{"formula": "tetragonal Ga5CsSb6", "sg": "P42/nnm", "xc": "HSE06 hybrid DFT", "calculated minimum direct band gap [eV]": 1.11}